DFT results

With HSE06, we obtain for V₆Ga₂C(101) surface (space group I4/mmm) (4.4-Å-thick slab) (remark: doubtful: it includes the strain energy of another functional's geometry) an E_surf of 2.34 J m-2.

Calculations on the (001) surface of RuAl2 (space group I4/mmm) (16.8 Å film) with AM05 (remark: doubtful: it includes the strain energy of another functional's geometry) yield an E_surf of 1.94 J m-2.

With rev-vdW-DF2, we obtain for SnSeTe(010) surface (space group Pnma) (8.0-Å-thick slab) (remark: doubtful: it includes the strain energy of another functional's geometry) an E_surf of 0.31 J m-2.

Calculations on Cd₂SnSiP₄(100) surface (space group I4̄) (11.5-Å-thick slab) with LDA (remark: doubtful: it includes the strain energy of another functional's geometry) yield an E_surf of 0.95 J m-2.

With GGA-PBEsol, we obtain for Pd₆AlSn₂(101̄0) surface (space group P6̄2m) (6.1-Å-thick slab) an E_surf of 1.40 J m-2.

Calculations on PbS(112̄0) surface (space group P6₃/mmc) (10.2-Å-thick slab) with revTPSS (remark: doubtful: it includes the strain energy of another functional's geometry) yield an E_surf of 0.45 J m-2.

With GGA-PBEsol, we obtain for AgCdAlTe₃(010) surface (space group Cm) (6.6-Å-thick slab) an E_surf of 0.30 J m-2.

With r²SCAN, we obtain for the (010) surface of Cd2ZnS2Te (space group Cm) (8.3 Å film) an E_surf of 0.32 J m-2.